Computed values

crystal	symmetry	functional	RPA correction to the formation energy [eV per atom]
Ca2RuH6	Fm-3m	derived from r2SCAN and from the RPA on formation and cohesion (on PBE's orbitals)	0.09
NaN2	P4/mmm	derived from r2SCAN and from the RPA on formation and cohesion (on PBE's orbitals)	0.15
ε-TiH2	-	derived from r2SCAN and from the RPA on formation and cohesion (on PBE's orbitals)	0.09
Rh3H8	I4/mmm	derived from r2SCAN and from the RPA on formation and cohesion (on PBE's orbitals)	0.14
WC-type NbN	P-6m2	derived from r2SCAN and from the RPA on formation and cohesion (on PBE's orbitals)	0.12
KNa(BH4)2	R-3m	derived from r2SCAN and from the RPA on formation and cohesion (on PBE's orbitals)	0.01
CsNbN2	I-42d	derived from r2SCAN and from the RPA on formation and cohesion (on PBE's orbitals)	0.22
epsilon-Ti2N	P42/mnm	derived from r2SCAN and from the RPA on formation and cohesion (on PBE's orbitals)	0.15
B1 ScSb	-	derived from r2SCAN and from the RPA on formation and cohesion (on PBE's orbitals)	0.07
MgMoN2	R3m	derived from r2SCAN and from the RPA on formation and cohesion (on PBE's orbitals)	0.13
NiAlSi	F-43m	derived from r2SCAN and from the RPA on formation and cohesion (on PBE's orbitals)	0.08
NaCl-type ScBi	-	derived from r2SCAN and from the RPA on formation and cohesion (on PBE's orbitals)	0.05